P on Si's site with added H near the interface of nitrided SiO2 on the polar faces of 4H-SiC, 5.8 Å inside 4H-SiC at interface 1 with nitrided SiO2 (Si face, (0001))
functional: HISS
remark: one site in one model; not checked against measurements
binding energy of H relative to a free H atom (positive if bound), charge state +1 before and after binding: -0.36 eV
hydrogen binding energy referenced to the isolated atom (Fermi energy at the center of the 4H-SiC bandgap, positive if favorable): -0.02 eV
E_bind(H) (isolated-atom reference, exothermic positive, EF = E_CBM of 4H-SiC): 1.81 eV

amorphous HfO2 with 6.7 OH per nm², then modified (OH replaced by F: 3.3 per nm²), recoil ejection of F from the surface, kick along the outward normal to the F atom, which has 2 F-Hf bonds to the surface and lies 1.93 Å below the highest atom, 1.19 nm² cell at 0 K, one trajectory after a recoil of 9.932 eV
functional: r2SCAN molecular dynamics
remark: the fragment may still share charge with the slab where its flight was stopped; a learned potential made the glass
strongest attractive force pulling the fluorine atom back towards the surface: 3.47 eV/Å
upward displacement of the F atom at maximum force: 1.25 angstrom
zenith angle of the direction of travel as the ejected F clears the surface: 8 deg
E∥ of F as it clears the surface: 0.05 eV
lattice kinetic energy as the departing F atom clears the slab: 0.60 eV
greatest atomic displacement in the substrate at the instant the recoiling F escapes: 0.79 angstrom

a free-standing (010) film of 9 cation layers cut from β (C2/m) Ga2O3, indexed on a 12.2 × 3.0 × 5.8 Å cell, bare
functional: r2SCAN+rVV10
remark: this method missed its lab check
cation interlayer relaxation Δd_1,2 vs. bulk (counted from the surface inward, top and bottom averaged): 14.2 %
cation interlayer relaxation Δd_2,3 vs. bulk (counted from the surface inward, top and bottom averaged): -2.9 %
cation interlayer relaxation Δd_3,4 vs. bulk (counted from the surface inward, top and bottom averaged): 1.6 %
cation interlayer relaxation Δd_4,5 vs. bulk (counted from the surface inward, top and bottom averaged): -0.5 %

CuCl(110), reaction Cu* + Cl* + CH3SH(g) → Cu vacancy + Cu(SCH3)(g) + HCl(g) at a top Cu atom (originally bonded to 3 Cl), 1.60 nm² cell
functional: ωB97M-V//r2SCAN+rVV10
remark: r2SCAN+rVV10 missed its lab check on which materials etch; the whole slab distorted, so it may not be the real surface
overall energy of reaction per atom etched: 3.22 eV

anatase TiO2 (I41/amd) with H/(H+O) = 1.56% (9.1×10²⁰ cm⁻³), non-SOC calculation, ordered array of neutral impurities, host at its undoped r2SCAN lattice constants
functional: DFT (r2SCAN)
remark: not checked against measurements
ΔEV on doping (host-core aligned): -0.048 eV
Bloch character retained by the valence band edge: 95 %
H character at the top of the valence band: 0.0 %
conduction-band shift ΔEc relative to the undoped crystal, aligned at the host cores: 0.039 eV
band-unfolding weight of the CBM state: 99 %
projection of the CBM state onto H: 0.0 %

reaction of BBr3 with SiHCl3 to form BBr2SiCl3 and HBr in the gas phase
functional: PW6B95-D3(BJ)//ωB97X-D3(BJ)
remark: not checked against measurements
reaction enthalpy ΔHr (298 K): 71.9 kJ mol⁻¹

bixbyite indium(III) oxide, pair made of hydrogen at an interstitial site and a carbon-for-oxygen substitution (H_{i}–C_{O}), net magnetization 0 μB (q = +3), 1 μB (q = +2), metastable geometry for q = +3
functional: DFT (r2SCAN)
remark: it has rearranged away from the named sites; one charge is never the lowest (negative U); the host also self-traps holes; from an extrapolated curve; such barriers missed their lab check, and real ones can be far lower
Marcus barrier height for hole trapping at the defect with charge +2: 0.06 eV

Ge(100)-(2×1):H,OH with one of each on every dimer and all OH along the same edge of the row, F atom (bonded to Ge of the surface) of reacted XeF2 (split into Xe (with no bond to the surface) and 2 × F (on Ge)), 0.78 nm⁻² coverage
functional: HSE06 ΔSCF on r2SCAN+rVV10 geometries
remark: not checked against measurements; other products may be lower
F 1s BE shift (reference: F attached to Xe in XeF2 vapor): -1.95 eV

w-aluminum nitride, pair made of a zinc-for-aluminum substitution and a hafnium-for-aluminum substitution (ZnAl–HfAl), charge +1, spin 1/2, about Cs symmetry, nucleus: N with 3 Al at 1.85 to 1.88 Å and 1 Zn at 1.96 Å, 3.31 Å from the atom with the most spin, mean of 2 alike
functional: r2SCAN on HSE06 geometries
¹⁴N nuclear quadrupole coupling constant: 1.13 MHz
spin-up minus spin-down electron count in the atom's Voronoi cell: 0.065 electrons

amorphous oxide with a metal composition of In:Ga:Zn = 2:3:1, Ga atom (bonded to 4 O and 1 H; to 5 O without the defect; 1.85 Å from the defect) at interstitial H (charge -1; as H on metal; nearest metals In at 1.8 Å, Ga at 1.9 Å, In at 2.5 Å, Zn at 2.6 Å and In at 3.2 Å)
functional: LAK on r2SCAN geometries
remark: such values missed their lab check; a learned potential made the glass; usually not the lowest form at this charge
⁷¹Ga NMR quadrupolar coupling parameter C_Q: 27.5 MHz

NH2/NH-terminated β-Si3N4(0001) (6.0 NH2 nm⁻², 6.0 NH nm⁻²), band of the N-H stretch of weakly hydrogen-bonded NH bonded to Hf and Si (one mode per cell) at the reacting site before the step N-Hf(NH2)(NMe2)2* + NH3 → N-Hf(NH2)2(NMe2)* + HNMe2 (earlier: Hf(NMe2)4 binds at N-H and loses NMe2 as HNMe2, then NH3 replaces the grafted group's NMe2 with NH2, releasing HNMe2), 1.5 nm² surface cell
functional: DFT (PBEsol)
remark: not checked against measurements
absolute IR intensity A per cell (E-field perpendicular to the surface): 13 km/mol

Al(acac)(CH3) → Al(CH3) + acac, all adsorbed on Mo(111), acac: acetylacetonate
functional: harmonic transition-state theory on optB88-vdW//rev-vdW-DF2
remark: the same calculation in rev-vdW-DF2 missed its lab check on barriers
log10 k_fwd (s⁻¹) at 200 °C: -1.5
log10 k_fwd (s⁻¹) at 300 °C: 1.3
log10 k_fwd (s⁻¹) at 400 °C: 3.3
log10 of the site-normalized backward rate constant in s⁻¹ at unit coverages, 300 °C: 2.9